Calculated properties

tetragonal ScTi4Ir5 intermetallic (space group P4/mmm, #123), (110) face, film 8.3 angstroms in thickness by r2SCAN+SOC -> work function Φ 4.4 eV
monoclinic B4NP2As(010) slab (space group Cm, #8), film 4.6 angstroms in thickness by PBEsol -> work function Φ 5.7 eV
hexagonal Au2CuSn3 intermetallic (space group P6_322, #182), (11-20) face, film 3.7 angstroms in thickness by HSE06 (remark: doubtful) -> work function Φ 4.5 eV
rhombohedral Fe2PtNi intermetallic (space group R-3m, #166), (11-20) face, film 5.2 angstroms in thickness by PBEsol -> work function Φ 4.6 eV
tetragonal titanium monoaluminide(001) slab (space group I4_1/amd, #141), film 10.9 angstroms in thickness by r2SCAN -> work function Φ 4.2 eV
trigonal titanium vanadium aluminum nitride Ti3VAl2N2(11-20) slab (space group P3m1, #156), film 7.3 angstroms in thickness by PBEsol -> work function Φ 3.5 eV
tantalum disulphide, nanosheet by PBEsol -> work function Φ 5.2 eV
rhombohedral SrNiAl2 intermetallic (space group R3m, #160), (11-20) face, film 10.5 angstroms in thickness by r2SCAN -> work function Φ 3.4 eV
cubic PdCuZnAl intermetallic (space group F-43m, #216), (110) face, film 10.6 angstroms in thickness by r2SCAN+SOC -> work function Φ 4.8 eV
Y2Zn2Al intermetallic, (100) slab, slab thickness of about 10 Å, indexed in the ordered cell, Y atoms nearest the surface replaced with Gd by r2SCAN -> work function Φ 2.9 eV
VWMo2Si8 (space group Cmm2), (010) surface, 11.7 Å film by LDA -> work function Φ 4.6 eV
L12 AgCu3(111) slab, film 8.6 angstroms in thickness by PBEsol -> work function Φ 4.9 eV